Task: estimate the r²SCAN on r²SCAN+rVV10 geometries result for a Cl atom (bonded to Al of the surface) of reacted SiMe2Cl2 (split into C2H6ClSi (on O) and Cl (on Al)) on bare (0001) surface of α-Al2O3 (θ = 0.73 nm⁻²) (remark: other products may be lower).
Answer: Bader atomic charge q(Cl) in the electronic ground state -0.84 e, q_Bader(Cl) with the core hole (hole charge included) 0.02 e and adsorbate's uptake of Bader electrons in response to core ionisation (overstates the charge transfer) 0.13

Task: estimate the r²SCAN on r²SCAN+rVV10 geometries result for a Cl atom (bonded to Ge of the surface) of the adsorbed product of the step SiCl3* → SiCl2* + Cl* (earlier: Si2Cl6 dissociates at its bond to SiCl3; SiCl3 = trichlorosilyl) on bare Ge(100), with buckled dimers (p(2×2)) (coverage 0.78 per nm²) (remark: the product may have lower forms).
Answer: Bader atomic charge q(Cl) in the electronic ground state -0.56 e, q_Bader(Cl) with the core hole (hole charge included) 0.07 e and adsorbate's uptake of Bader electrons in response to core ionisation (overstates the charge transfer) 0.27

Q: What does r²SCAN on r²SCAN+rVV10 geometries give for a Cl atom (in Cl3Si; bonded to Si, and to Zn of the surface) of reacted SiCl4 (split into Cl3Si (on S and Zn) and Cl (on Zn)) on bare zinc-blende ZnS(110) (θ = 0.82 nm⁻²) (remark: other products may be lower)?
A: The Bader atomic charge q(Cl) in the electronic ground state is -0.71 e, the q_Bader(Cl) with the core hole (hole charge included) is -0.02 e and the adsorbate's uptake of Bader electrons in response to core ionisation (overstates the charge transfer) is 0.26.

Q: What does r²SCAN on r²SCAN+rVV10 geometries give for a Cl atom (bonded to Si of the surface) of reacted HCl (split into Cl (on Si) and H (on N)) on adsorbate-free β-Si3N4(10-10) (θ = 0.76 nm⁻²) (remark: other products may be lower)?
A: The Bader atomic charge q(Cl) in the electronic ground state is -0.76 e, the q_Bader(Cl) with the core hole (hole charge included) is 0.03 e and the adsorbate's uptake of Bader electrons in response to core ionisation (overstates the charge transfer) is 0.21.

Task: estimate the r²SCAN on r²SCAN+rVV10 geometries result for a Cl atom (in Cl3Mo; bonded to Mo) of the adsorbed product of the step MoCl4* → MoCl3* + Cl* (earlier: MoCl5 dissociates at its bond to Cl) on uncovered (111) face of iridium (θ = 0.98 nm⁻²) (remark: the product may have lower forms).
Answer: Bader atomic charge q(Cl) in the electronic ground state -0.53 e

Task: estimate the r²SCAN on r²SCAN+rVV10 geometries result for a Cl atom (in ClH2Si; bonded to Si; accepting 2 H bonds from N) of the adsorbed product of the step N-H* + SiH2Cl2 → N-SiH2Cl* + HCl on NH/TiN(111) (1 ML, bulk-continuation N sites) (θ = 1.08 nm⁻²) (remark: an idealized termination; the product may have lower forms; the hole is probably overscreened in this small cell).
Answer: q_Bader(Cl) with the core hole (hole charge included) -0.07 e and adsorbate's uptake of Bader electrons in response to core ionisation (overstates the charge transfer) 0.39

Q: What does DFT-r2SCAN give for an extra Cl atom in amorphous W2C (in one cell, at the highest saddle of the easiest endless path, with nearby atoms W 2.28, W 2.35, W 2.35, W 2.40, C 2.41, C 2.48, W 2.88 Å away) (remark: a learned potential made the glass)?
A: The QTAIM charge on Cl is -0.73 e, the Cl partial volume (approx.) is 20.5 Å³ and the largest displacement of any host atom (here W) is 0.82 Å.

Q: What does DFT-r2SCAN give for an extra Cl atom in amorphous TiN (in one cell, at the highest saddle of the easiest endless path, with nearby atoms Ti 2.23, Ti 2.39, Ti 2.46, Ti 2.54, N 2.55, Ti 2.66, Ti 2.76 Å away) (remark: a learned potential made the glass)?
A: The QTAIM charge on Cl is -0.75 e, the Cl partial volume (approx.) is 26.3 Å³ and the largest displacement of any host atom (here N) is 1.55 Å.

Task: estimate the r²SCAN on r²SCAN+rVV10 geometries result for a Cl atom (in AlCl2; bonded to Al, and to Zn of the surface) of reacted AlCl3 (split into AlCl2 (on O and Zn) and Cl (on Zn)) on hydroxylated (0001) surface of wurtzite ZnO with 5.6 bridging OH groups per nm² (θ = 0.92 nm⁻²) (remark: the slab has an unscreened polarization field; other products may be lower).
Answer: Bader atomic charge q(Cl) in the electronic ground state -0.76 e, q_Bader(Cl) with the core hole (hole charge included) -0.01 e and adsorbate's uptake of Bader electrons in response to core ionisation (overstates the charge transfer) 0.20

Task: estimate the r²SCAN on r²SCAN+rVV10 geometries result for a Cl atom (bonded to 2 Al) of intact adsorbed Al2Cl6 on uncovered (111) face of copper (θ = 1.14 nm⁻²) (remark: partly dissociated, with a bond stretched by over 18%; at best metastable, as a reacted form is lower).
Answer: Bader atomic charge q(Cl) in the electronic ground state -0.84 e, q_Bader(Cl) with the core hole (hole charge included) -0.11 e and adsorbate's uptake of Bader electrons in response to core ionisation (overstates the charge transfer) 0.65

Q: What does DFT-r2SCAN give for Cl_i diffusion in NbN (P-6m2) (stable site: Cl on an N site with the N kicked out, topmost saddle for [001] hopping, Cl surrounded by 3 N and 6 Nb)?
A: The net Bader charge of chlorine is -0.86 e and the Bader atomic volume of chlorine is 11.2 Å³.

Q: What does r²SCAN on r²SCAN+rVV10 geometries give for a Cl atom (in ClF, which has no bond to the surface; bonded to F; accepting an H bond from O) of reacted ClF3 (split into ClF2 (on La) and F (on La)) on La2O3(0001) (hexagonal, hydroxylated, 10.0 OH/nm²) (θ = 0.83 nm⁻²) (remark: one of several forms of this termination; the surface is metastable, as it has a lower form; other products may be lower)?
A: The Bader atomic charge q(Cl) in the electronic ground state is 0.32 e.

Q: What does DFT-r2SCAN give for Cl trapped at a vacancy of Ti in TiC (Fm-3m) (Cl next to 5 Ti and 6 C, host C displaced off the lattice sites)?
A: The net Bader charge of chlorine is -0.79 e and the Bader atomic volume of chlorine is 14.9 Å³.

Task: estimate the r²SCAN on r²SCAN+rVV10 geometries result for a Cl atom (bonded to Ti of the surface) of the adsorbed product of the step TiCl4 → TiCl3* + Cl* on clean rutile-TiO2(110) slab (θ = 0.87 nm⁻²) (remark: the product may have lower forms).
Answer: Bader atomic charge q(Cl) in the electronic ground state -0.50 e, q_Bader(Cl) with the core hole (hole charge included) 0.11 e and adsorbate's uptake of Bader electrons in response to core ionisation (overstates the charge transfer) 0.32

Q: What does DFT-r2SCAN give for an extra Cl atom in amorphous TaC (in one cell, at the highest saddle of the easiest endless path, with nearby atoms Ta 2.36, Ta 2.39, Ta 2.44, C 2.50, C 2.50, Ta 2.86, Ta 2.97 Å away) (remark: a learned potential made the glass)?
A: The QTAIM charge on Cl is -0.77 e, the Cl partial volume (approx.) is 27.9 Å³ and the largest displacement of any host atom (here C) is 1.96 Å.

Q: What does r²SCAN on r²SCAN+rVV10 geometries give for a Cl atom (bonded to Ta) of intact adsorbed TaCl5 on monoclinic ZrO2(-111) hydroxylated to 4.5 bridged OH groups/nm² (θ = 0.75 nm⁻²) (remark: a bond of the surface opens)?
A: The Bader atomic charge q(Cl) in the electronic ground state is -0.58 e, the q_Bader(Cl) with the core hole (hole charge included) is 0.09 e and the adsorbate's uptake of Bader electrons in response to core ionisation (overstates the charge transfer) is 0.25.

Q: What does r²SCAN on r²SCAN+rVV10 geometries give for a Cl atom (bonded to Si, and to Al of the surface; one of 2 alike) of intact adsorbed SiH2Cl2 on AlN(0001), with three F for every four top Al atoms (coverage 1.00 per nm²) (remark: the slab has an unscreened polarization field; at best metastable, as a reacted form is lower; a bond of the surface opens)?
A: The Bader atomic charge q(Cl) in the electronic ground state is -0.74 e, the q_Bader(Cl) with the core hole (hole charge included) is -0.03 e and the adsorbate's uptake of Bader electrons in response to core ionisation (overstates the charge transfer) is 0.16.

Q: What does r²SCAN on r²SCAN+rVV10 geometries give for a Cl atom (bonded to 3 Rh of the surface; one of 2 alike) of reacted MoOCl4 (split into Cl2MoO (on Rh) and 2 × Cl (on Rh)) on bare Rh(111) (coverage 1.01 per nm²) (remark: other products may be lower)?
A: The Bader atomic charge q(Cl) in the electronic ground state is -0.40 e, the q_Bader(Cl) with the core hole (hole charge included) is 0.00 e, the adsorbate's uptake of Bader electrons in response to core ionisation (overstates the charge transfer) is 0.68 and the peak-to-peak variation of the initial-state chlorine 2p3/2 shift among like atoms is 0.06 eV.

Task: estimate the DFT-r2SCAN result for Cl_i diffusion in MoP (P-6m2) (Cl kick-out mechanism on the P sublattice, rate-limiting saddle for [001] diffusion, 4 Mo and 2 P around Cl, host P relaxed off-site).
Answer: net Bader charge of chlorine -0.67 e and Bader atomic volume of chlorine 14.6 Å³

Task: estimate the r²SCAN on r²SCAN+rVV10 geometries result for a Cl atom (in AlCl2; bonded to Al) of the adsorbed product of the step O-H* + AlCl3 → O-AlCl2* + HCl on amorphous Ta2O5 with 4.7 OH per nm² (coverage 0.79 per nm²) (remark: one small patch, and a learned potential made the glass; the surface is metastable, as it has a lower form; the product may have lower forms).
Answer: Bader atomic charge q(Cl) in the electronic ground state -0.82 e, q_Bader(Cl) with the core hole (hole charge included) 0.03 e and adsorbate's uptake of Bader electrons in response to core ionisation (overstates the charge transfer) 0.12

Task: estimate the DFT-r2SCAN result for one Cl atom captured by the Ti monovacancy in TiSi2 (Cmcm) (chlorine with 8 Si in its first coordination shell).
Answer: net Bader charge of chlorine -0.99 e and Bader atomic volume of chlorine 16.9 Å³